{"formula": "palmierite-type Sr3V2O8", "case": "+1% biaxial strain in the (10-10) plane", "xc": "DFT (PBEsol)", "elastic strain energy [meV/atom]": 1.315, "avg. in-plane stress (+ = tension) [GPa]": 1.655}
{"formula": "C2H8N4O3", "sg": "P21/c", "case": "at 1 GPa", "xc": "optB86b-vdW", "electron effective mass [mₑ]": 2.40}
{"formula": "W3VS6Se2", "sg": "P3m1", "xc": "rVV10", "remark": "without LO-TO splitting", "highest Γ-point phonon frequency [cm⁻¹]": 409}
{"formula": "NiPtAg4Cu10 intermetallic", "sg": "Pm", "case": "+3% uniaxial strain along [001]", "xc": "hybrid DFT (HSE06)", "density of electronic states g(E) within roughly 0.4 eV on either side of the Fermi level [states/eV per atom]": 0.261}
{"formula": "KAlTe2", "sg": "C2/c", "xc": "hybrid DFT (HSE06)", "calculated electronic band gap [eV]": 3.0}
{"formula": "CoNiCu3 intermetallic", "sg": "Imm2", "case": "+5.4% shear strain between [001] and [010]", "xc": "SOGGA", "density of electronic states g(E) within roughly 0.2 eV on either side of the Fermi level [states/eV per atom]": 1.017, "spin polarization near EF [%]": -61.56, "largest atomic spin magnetic moment [μB]": 1.620}
{"formula": "Ru7Pt intermetallic", "sg": "Fmm2", "case": "+1% uniaxial strain along [010]", "xc": "WC", "density of electronic states g(E) within roughly 0.2 eV on either side of the Fermi level [states/eV per atom]": 0.903}
{"formula": "silver palladium oxide (Ag2PdO2)", "sg": "Immm", "xc": "hybrid DFT (HSE06)", "calculated electronic band gap [eV]": 1.1}